Calculations on PdYbAs (P-62m) (pressure: 2 GPa) with LAK (remark: doubtful: the pseudopotential, basis or grid may have caused an error) yield a density of states within about 0.2 eV of the Fermi energy of 0.479 states/eV per atom. With TM, we obtain for Al4Cu2Ti (R-3m) a density of states within about 0.2 eV of the Fermi energy of 0.329 states/eV per atom. Calculations on HfCuIr2Co2Al2 (P-4m2) (-1.5% biaxial strain in the (001) plane) with GGA-PBEsol yield a density of states within about 0.2 eV of the Fermi energy of 0.428 states/eV per atom, an E_strained − E_unstrained of 4.158 meV per atom and a ⟨σ_∥⟩ (tension positive) of -2.771 GPa. Calculations on SnAlZr6C2 (Fm-3m) with HISS yield a density of states within about 0.2 eV of the Fermi energy of 0.495 states/eV per atom. With r²SCAN, we obtain for Ag2CuAl5 (Cmmm) (-2.25% biaxial strain in the (010) plane, other dimensions held) a density of states within about 0.2 eV of the Fermi energy of 0.325 states/eV per atom and a ⟨σ_∥⟩ (tension positive) of -6.635 GPa. Calculations on AlTa5 (Cmmm) (under uniaxial strain of +1.5% in the [010] direction) with LDA yield a density of states within about 0.2 eV of the Fermi energy of 0.964 states/eV per atom. With GGA-PBEsol, we obtain for CuCd5 (Cmmm) (remark: doubtful: the k-mesh, or the interpolation on it, may be too coarse) a density of states within about 0.2 eV of the Fermi energy of 0.351 states/eV per atom. With r²SCAN, we obtain for CoPt2PdGe4 (Pm) a density of states within about 0.2 eV of the Fermi energy of 0.305 states/eV per atom. With r²SCAN, we obtain for CrMo2W2N5 (P3m1) a density of states within about 0.2 eV of the Fermi energy of 0.650 states/eV per atom. With MS-PBEl, we obtain for In3Sb2As (I4/mmm) (under uniaxial strain of -0.8% in the [110] direction) a density of states within about 0.2 eV of the Fermi energy of 0.553 states/eV per atom. With r²SCAN+rVV10, we obtain for Ga4BN4As (R3m) (pressure: 2 GPa) a density of states within about 0.2 eV of the Fermi energy of 0.112 states/eV per atom. With LDA, we obtain for Pb4Ni3Pt2 (P3m1) (pressure: 3 GPa) a density of states within about 0.2 eV of the Fermi energy of 0.525 states/eV per atom. Calculations on gold(II) sulfate (I-4) with r²SCAN (remark: doubtful: a missing or small moment may come from starting with too little spin, or none) yield a density of states within about 0.2 eV of the Fermi energy of 0.680 states/eV per atom. Calculations on NiPtAu2Ag4 (Pm) (+1.5% biaxial strain in the (001) plane) with GGA-PBEsol yield a density of states within about 0.2 eV of the Fermi energy of 0.485 states/eV per atom, an E_strained − E_unstrained of 5.450 meV per atom and a ⟨σ_∥⟩ (tension positive) of 3.533 GPa. Calculations on RuNb7 (I4/mmm) with HISS yield a density of states within about 0.2 eV of the Fermi energy of 0.672 states/eV per atom. With GGA-PBEsol, we obtain for InNi2PdSb (P3m1) (+2% equibiaxial strain in (0001)) a density of states within about 0.2 eV of the Fermi energy of 0.542 states/eV per atom, an E_strained − E_unstrained of 11.63 meV per atom and a ⟨σ_∥⟩ (tension positive) of 5.597 GPa. Calculations on Al2Cu2AgRh3 (Pmmm) (+1.6% strain along the [010] axis, no transverse cell relaxation) with GGA-PBEsol yield a density of states within about 0.2 eV of the Fermi energy of 0.376 states/eV per atom, an E_strained − E_unstrained of 3.269 meV per atom and a uniaxial stress σ (positive in tension) of 4.848 GPa. Calculations on Pb3Ge7 (I-4m2) with GGA-PBEsol yield a density of states within about 0.2 eV of the Fermi energy of 0.409 states/eV per atom. Calculations on GaZr3N (Cmcm) with AM05 yield a density of states within about 0.2 eV of the Fermi energy of 0.598 states/eV per atom. Calculations on IrPt4Ni3 (I4/mmm) with GGA-PBEsol yield a density of states within about 0.2 eV of the Fermi energy of 1.598 states/eV per atom, a spin polarization near the Fermi level of -32.93 %, a G_H of 112.3 GPa, a Hill-averaged Young's modulus of 295.8 GPa, an elastic stiffness constant C11 of 382.6 GPa and an elastic stiffness constant C12 of 227.8 GPa. Calculations on Au4Si (I-42m) with r²SCAN+rVV10 yield a density of states within about 0.2 eV of the Fermi energy of 0.102 states/eV per atom. With r²SCAN, we obtain for Mn4Sb2AsP (P-3m1) a density of states within about 0.2 eV of the Fermi energy of 0.302 states/eV per atom, a spin polarization near the Fermi level of 9.79 %, a G_H of 34.41 GPa, a Hill-averaged Young's modulus of 90.47 GPa, an elastic stiffness constant C11 of 126.2 GPa and an elastic stiffness constant C12 of 59.48 GPa. Calculations on GaTiF6 (R-3) with OFR2 yield a density of states within about 0.2 eV of the Fermi energy of 0.632 states/eV per atom, a spin polarization near the Fermi level of 100 % and a highest spin magnetic moment among all atomic sites of 0.895 Bohr magnetons. Calculations on Al2Cu4NiTi (Pmmm) (+2% equibiaxial strain in (010)) with r²SCAN yield a density of states within about 0.2 eV of the Fermi energy of 0.551 states/eV per atom. With GGA-PBEsol, we obtain for platinum dialuminide (I4/mmm) a density of states within about 0.2 eV of the Fermi energy of 0.238 states/eV per atom and a mean carrier speed at the Fermi energy of 9.515 10⁵ m/s. Calculations on Pt2Zr3Si4 (C2/m) (+0.75% equibiaxial strain in (010)) with GGA-PBEsol yield a density of states within about 0.2 eV of the Fermi energy of 0.295 states/eV per atom, an E_strained − E_unstrained of 1.414 meV per atom and a ⟨σ_∥⟩ (tension positive) of 1.742 GPa. With r²SCAN, we obtain for WV2CrN4 (P-6m2) (under uniaxial strain of +1.5% in the [0001] direction) a density of states within about 0.2 eV of the Fermi energy of 0.569 states/eV per atom, an E_strained − E_unstrained of 4.756 meV per atom and a uniaxial stress σ (positive in tension) of 11.63 GPa. Calculations on L12 PtFe3 with GGA-PBEsol yield a density of states within about 0.2 eV of the Fermi energy of 1.124 states/eV per atom, a mean carrier speed at the Fermi energy of 2.943 10⁵ m/s, a spin polarization near the Fermi level of -44.03 %, a highest spin magnetic moment among all atomic sites of 2.620 Bohr magnetons and a total energy with respect to the P2/m structure of -20.49 meV per atom. Experiment gives PtFe3 (Pm-3m) an ordered moment of 2.7 μB (Cu3Au type, for Fe, 4.2 K, atomically ordered). Calculations on Pd3Sb2 (Ibam) with BEEF-vdW yield a density of states within about 0.2 eV of the Fermi energy of 0.410 states/eV per atom. With r²SCAN, we obtain for Ni2GdP2 (I4/mmm) (+1.6% strain along the [100] axis, no transverse cell relaxation) a density of states within about 0.2 eV of the Fermi energy of 0.314 states/eV per atom, a spin polarization near the Fermi level of 1.00 % and a highest spin magnetic moment among all atomic sites of 6.782 Bohr magnetons. Calculations on Pb4MnNi3La2 (P-4m2) with MS-B86bl (remark: not the ground state) yield a density of states within about 0.2 eV of the Fermi energy of 0.628 states/eV per atom and a highest spin magnetic moment among all atomic sites of 3.989 Bohr magnetons. Calculations on Hf4Ru5Li (P4/mmm) with GGA-PBEsol (remark: doubtful: the average over energy may be far from the value at the Fermi level itself, and can even change the other way) yield a density of states within about 0.2 eV of the Fermi energy of 0.702 states/eV per atom.